First-principles data

GLLB-SC predicts that BaSCl (space group C2/m) (remark: doubtful) has a hole mass (harmonic mean over directions) of 3.585 m_e.
AM05 gives LaAlF6 (space group Fm-3m) (uniaxial ε_[110] = +2%, ε⊥ = 0) (remark: doubtful) a hole mass (harmonic mean over directions) of 5.545 m_e.
r2SCAN predicts that InTaO4 (space group Cmc21) (remark: doubtful) has a hole mass (harmonic mean over directions) of 1.458 m_e.
SCAN+rVV10 gives carbon dioxide (CO2) (space group P42/mnm) (under an applied pressure of 1.5 GPa) (remark: doubtful) a hole mass (harmonic mean over directions) of 2.340 m_e.
PBEsol gives Sn2BiScSe2S3 (space group Cm) (+1.2% biaxial strain parallel to (001)) a hole mass (harmonic mean over directions) of 0.255 m_e, an energy relative to the unstrained cell of 2.365 meV/atom and a mean in-plane stress, positive in tension of 1.266 GPa.
LDA predicts that ilmenite-type zinc metatitanate has a hole mass (harmonic mean over directions) of 1.409 m_e.
optPBE-vdW predicts that La3NbO7 (space group Pnma) (-2.4% biaxial strain in the (100) plane) has a hole mass (harmonic mean over directions) of 2.199 m_e.
LDA gives Sr3Bi2O8 (space group R-3m) (remark: doubtful) a hole mass (harmonic mean over directions) of 4.133 m_e.